Computed values

| formula | symmetry | method | result |
|---|---|---|---|
| Fe-Pt-Ni compound Fe₃PtNi₂ | Cmmm | AM05 | magnetic moment per atom 1.61 μB/atom |
| Hf₃TiTa₄Si₄ (hafnium titanium tantalum silicide) | Amm2 | PBEsol | theoretical VBM–CBM gap 0.00 eV |